Calculated properties

compound; symmetry; case; experiment; theory; mean electron mass [electron masses]
Cs2 O3 Sn2; I2₁3, #199; -; -; r2SCAN+rVV10; 0.97
S2 Se1; R3̄m, #166; -; -; r2SCAN; 0.17
Ca1 Cs1 I3; P6₃/mmc, #194; carriers: both; -; HSE06 with spin-orbit coupling where it matters; 0.70
cubic perovskite BaSnO₃; -; -; BaSnO3 (cubic perovskite, Pm-3m): electron mass = 0.19 m_e (film, 1.6e+19 carriers per cm³, n-type doped); r2SCAN+rVV10; 0.21
I1 Lu1 S1; Pmmn, #59; -; -; r2SCAN; 0.68
Ag2 Cl6 Pd1; R3̄, #148; -; -; r2SCAN; 1.97
Ag1 As2 Ca2 Li1; Pmc2₁, #26; -; -; r2SCAN; 0.53
Li1 S2 Sb1; Fdd2, #43; -; -; r2SCAN+rVV10; 0.34
Li8 O6 Pb1; R3̄, #148; -; -; r2SCAN; 0.77
Mo1 S1 Se1; P6̄m2, #187; -; -; r2SCAN; 0.65
Cs2CaTa2O7; R-3m; -; -; r2SCAN; 0.59
Na4CuAuAs2; Pmma; -; -; r2SCAN+rVV10; 0.18
Bi1 Br6 Cs2 In1; R3̄, #148; -; -; r2SCAN+rVV10; 0.40
Ba1 O2 Sr1; Pmmn, #59; -; -; r2SCAN; 0.53
In4 Nb2 O7; P3̄m1, #164; -; -; r2SCAN; 0.44
orthorhombic GeSe; -; -; -; r2SCAN+D4; 0.28
LiCaN; Pnma; -; -; r2SCAN; 0.33
In1 Te1; P6₃/mmc, #194; -; In1 Te1 (tetragonal, I4/mcm): electron mass = 0.09 m_e; r2SCAN; 0.26
Cl1 K3 O1; Pm3̄m, #221; -; -; r2SCAN; 0.45
InI; Cmcm; -; -; r2SCAN+rVV10; 0.25
Fe1 La2 N3; Immm, #71; -; -; r2SCAN; 0.49
Cr1 Mo1 S4 Sr1; Pm, #6; -; -; r2SCAN+rVV10; 2.65
Hf1 Pb1 S4 Tl2; C2/c, #15; -; -; r2SCAN+rVV10; 0.32
KTlO; C2/m; -; -; r2SCAN; 0.42
Ge1 I2; P6₃/mmc, #194; -; -; r2SCAN+D4; 0.57
Br1 Cd1 I1; Pmmn, #59; -; -; r2SCAN+D4; 0.30
O6 Sb1 Ti1 Y1; P312, #149; -; -; r2SCAN; 1.22
B1 Li1 O4 Zn2; Pc, #7; -; -; r2SCAN; 0.42
Bi1 O4 Ta1; C2/c, #15; -; -; r2SCAN; 1.45
Ca1 O4 Te1; Pbcn, #60; -; -; r2SCAN; 0.58
Li1 Sb1 Sr1; Pnma, #62; -; -; r2SCAN; 0.44
AuI; I41/amd; -; -; r2SCAN+D4; 0.25